DFT results

rSCAN gives the magnesium cadmium zinc telluride MgCdZn3Te5 (Imm2) a computed Eg of 1.71 eV.

GGA-PBEsol predicts that Cd3PCl3 (Pm) has a frequency of the lowest Γ-point optical mode (negative values denote imaginary frequencies) of 31.08 1/cm.

GGA-PBEsol predicts that Rh2AgZn3 (P4/mmm) has an electron-phonon resistivity at 300 K of 5.9 μΩ-cm.

HSEsol gives the lanthanum copper silicide LaCu2Si3 (P6/mmm) an atomic volume of 15.8 A^3/atom.

MACE-MPA-0 (machine-learned potential) gives Sn4Se5S3 (Cm) a heat of formation of -0.37 eV per atom.

HSE gives ScSnTe (P4/nmm) (-1% biaxial strain in the (001) plane) an electronic density of states near the Fermi level (within about 0.2 eV) of 0.344 states/eV per atom, an E(ε) − E(0) of 2.753 meV per atom and a mean in-plane stress σ∥ (positive = tensile) of -1.787 GPa.

vdW-DF-cx predicts that Ga2Al2N3Sb (Cmm2) (remark: doubtful: it includes the strain energy of another functional's geometry) has a heat of formation of -0.39 eV per atom.

HSE gives the cadmium mercury zinc sulfide Cd2Hg2ZnS5 (I-4m2) a frequency of the lowest Γ-point optical mode (negative values denote imaginary frequencies) of 29.44 1/cm.